Computed values

Compound, Case, Theory, Remark, Result
amorphous In-Ga-Zn-O (In:Ga:Zn = 1:1:4), "O atom (bonded to 1 In, 1 Ga and 2 Zn; 3.71 Å from the defect) at an O vacancy with one H 3.0 Å away (charge -1; as H on metal; the missing O was bonded to 1 In and 2 Zn; the metals nearest to the vacant site are In at 1.5 Å, Zn at 1.7 Å, Zn at 2.6 Å, Ga at 3.1 Å and Zn at 3.1 Å)", LAK on r²SCAN geometries, "such values missed their lab check; a learned potential made the glass; metals trap two of the electrons, and in HSE06 such forms are almost never as stable as charge +1; the sign means little, as η is near 1", ¹⁷O QCC (C_Q) -2.79 MHz
"H interface diffusion at the Ir(111) ∥ TaN(0001) CSL interface (WC-type TaN, N termination)", "matched at 16:13 surface cells, rotated by 13.9°, TaN strained by 2.7% and 2.7%", PBEsol, the same calculation in r2SCAN missed its lab check; an idealized interface, segregation energy relative to the most stable site in bulk Ir (negative = favourable) -1.22 eV
silicon substituted for tungsten at the (114)[1-10] symmetrical tilt grain boundary in C11b-structured WSi2, "substituting on the most compressed W site, one antisite atom per 0.82 nm²", r2SCAN, not checked against measurements, "solute binding energy relative to a substitutional site in bulk WSi2, negative if bound -0.89 eV"
gaseous Ru(OH), name: hydroxoruthenium, binary-encounter-Bethe (BEB) theory on G0W0 levels//ωB97X-D3(BJ), not checked against measurements, total EI cross section (8 eV) 0.0959 Å²; total EI cross section (10 eV) 0.802 Å²; total EI cross section (12 eV) 1.81 Å²; total EI cross section (15 eV) 3.34 Å²; total EI cross section (20 eV) 5.44 Å²; total EI cross section (30 eV) 7.88 Å²
reaction Ru(CH2CHCHCH2)(PhEt)* → Ru(PhEt)* + CH2CHCHCH2* on Ru(10-15) precovered with 1.2 PhEt per nm², "1.69 nm² cell, PhEt: ethylbenzene", rev-vdW-DF2, "this method missed its lab check on clean surfaces' barriers; the barrier may be too high, as the path starts above the reactants' lowest state; the saddle has no imaginary mode on a rigid slab", E_TS − E(gas-phase reactant) -4.21 eV
amorphous gallium-zinc oxide (1:5 Ga:Zn), "O atom (bonded to 4 Zn; to 5 Zn without the defect; 1.98 Å from the defect) at an O vacancy (charge +2; the missing O was bonded to 4 Zn; nearest metals Zn at 2.0 Å, Zn at 2.2 Å, Zn at 2.6 Å, Zn at 2.9 Å and Zn at 3.3 Å)", LAK on r²SCAN geometries, such values missed their lab check; a learned potential made the glass, ¹⁷O QCC (C_Q) 2.07 MHz
Ti substituting for Si at the coincidence interface of tetragonal WSi2(110) with Ti-terminated TiN(111), "one solute atom per 0.71 nm², matched at 4:9 surface cells, rotated by 0.2°, TiN strained by 1.2% and 0.4%", r2SCAN, "not checked against measurements; an idealized interface, with no sites tried inside the TiN; the conductor would break within itself first", "E_seg^surf for solute left on TiN after separation (reference: substitutional site in bulk WSi2, negative if bound) 0.87 eV"
gas-phase ligand exchange Cu(dmap)2 + SiH2Cl2 → CuH(dmap) + SiHCl2OCH(CH2N(CH3)2)(CH3), dmap: 1-dimethylamino-2-propoxide, ωB97M-V//ωB97X-D3(BJ), not checked against measurements, ΔH_rxn at 298 K 11.7 kJ/mol; Gibbs free energy change for the reaction at 100 °C and 1 bar 4.7 kJ/mol; Gibbs free energy change for the reaction at 200 °C and 1 bar 2.5 kJ/mol; Gibbs free energy change for the reaction at 300 °C and 1 bar 0.1 kJ/mol; Gibbs free energy change for the reaction at 400 °C and 1 bar -2.3 kJ/mol